{"compound": "Ti5MoPt2", "space_group": "I4/mmm, No. 139", "method": "DFT-r2SCAN", "plasma frequency ω_p [eV]": 3.41, "root-mean-square Fermi velocity [×10⁵ m/s]": 3.47, "figure of merit ρ_0λ [×10⁻¹⁶ Ω m²]": 16.4, "ω_p,min [eV]": 2.62, "max. plasma freq. [eV]": 3.75, "ρ × λ (best axis) [×10⁻¹⁶ Ω m²]": 14.4}
{"compound": "ammineite (Cu(NH3)2Cl2)", "method": "DFT-HSE06", "largest unsigned sphere-projected magnetic moment among copper sites [Bohr magnetons]": 0.69}
{"compound": "BaMgPt", "space_group": "P4/nmm", "method": "DFT-r2SCAN", "ΔH_f [eV/atom]": -0.75}
{"compound": "Ba6RhPt2Au", "space_group": "R3, No. 146", "method": "DFT-r2SCAN", "compression modulus [GPa]": 26}